Computed values

r²SCAN+rVV10 run on amorphous HfSiO4, one Kr atom, at one cell's lowest site, centred 3.32 Å from the nearest atom of the undisturbed glass, closest contact Kr to O 3.38 Å, at rest (remark: a learned potential made the glass) finished: largest harmonic wavenumber of the guest species with the host immobilized = 60 cm-1, ω_harm of the guest (2nd highest mode, fixed host) = 50 cm-1, 3rd highest harmonic normal-mode frequency of the gas species with the glass network fixed = 30 cm-1
B2GP-PLYP-D3(BJ)//ωB97X-D3(BJ) run on dissociative electron attachment to gas-phase AgBr producing Ag⁻ and Br (remark: not checked against measurements; includes a large, rough spin-orbit shift) finished: minimum energy thermochemically required for the reaction at 0 K = 1.59 eV
r²SCAN run on InGaZnO4 with an amorphous structure, Ga atom (bonded to 5 O; 3.93 Å from the defect) at an O vacancy (charge 0; the missing O was bonded to 2 In and 1 Ga; nearest metals In at 1.4 Å, Ga at 1.7 Å, In at 2.2 Å, Ga at 3.7 Å and Ga at 3.7 Å) (remark: not checked against measurements; a learned potential made the glass; with the core hole its sign may differ) finished: initial-state gallium 1s core-electron binding energy minus its mean value in the film without defects = 0.14 eV, Ga 1s BE shift (initial state only, same atom, defective minus pristine) = 0.10 eV
r²SCAN+rVV10 run on Si(100)-(2×1), with one H on each dimer atom, reaction Si-H* + AlEt3 → Si-AlEt2* + C2H6 (ligand exchange on a hydrogen-ended surface), 1.18 nm² cell finished: length of the newly formed Al-Si bond in the product = 2.46 angstrom
TASK run on O vacancy near the amorphous HfO2/amorphous InGaZnO4 interface, site with 1 Ga and 2 In neighbors in amorphous InGaZnO4, 5.2 Å away from interface 2 (remark: one site in one model; the glass itself may hold the carrier; includes a wider rearrangement of the stack; not converged with the cell's size; a lower structure may be missing; the same calculation in HSE06 missed its lab check) finished: +2/0 CTL referenced to the VBM of amorphous InGaZnO4 = 1.90 eV
PBEsol run on anatase-phase TiO2/ZrO2 superlattice with (100) interfaces, 2 and 1 cation planes in turn, stress-free, space group C2/m, the ideal anatase cell's axes (remark: the same calculation in r2SCAN+rVV10 missed its lab check) finished: a-axis soft-mode frequency = 159 cm-1, soft-mode frequency along the b axis = 60 cm-1, frequency of the soft mode polarized along c = 282 cm-1, soft-mode fraction of the ionic dielectric tensor component ε_ion,aa = 0.23, soft-mode fraction of the ionic dielectric tensor component ε_ion,bb = 0.24, soft-mode share of the c-axis lattice permittivity = 0.69
transition-state theory on HSE06-D3(BJ)//r²SCAN+rVV10 run on amorphous SiO2 with 4.1 OH per nm², carrying the product of O-H* + Mo(PhEt)2 → O-Mo(PhEt)(PhEt·H)*, reaction Mo(PhEt)(PhEt·H)* + H2 → MoH(PhEt)* + PhEt·H2, 1.45 nm² cell, gas at 10 Pa (remark: not checked against measurements; a lower path may exist; one patch of a glass that a learned potential made; the precursor's own reaction is doubtful; the slab has a lower form; with estimated vibrations) finished: Arrhenius Ea of the reaction from the adsorbed state at 250 °C = 0.87 eV, log10(k/s⁻¹) from the adsorbed state at 250 °C = 2.9, log10 of the reverse rate constant in s⁻¹ at 250 °C = 9.6, log10 γ (γ = reaction probability per collision) at 250 °C = -12.1
rev-vdW-DF2 with spin-orbit coupling run on a 5-layer stack of WSe2 in AbA CaC AcA CaC AcA stacking, sites lettered from the bottom, anions in capitals (remark: not checked against measurements) finished: valence band edge Ev(K) relative to the vacuum above the top surface = -5.032 eV, share of the VBM partial charge density in layer 1 from the bottom = 99 %, share of the VBM partial charge density in layer 2 from the bottom = 1 %, share of the VBM partial charge density in layer 3 from the bottom = 0.00 %, share of the VBM partial charge density in layer 4 from the bottom = 0.00 %, share of the VBM partial charge density in layer 5 from the bottom = 0.00 %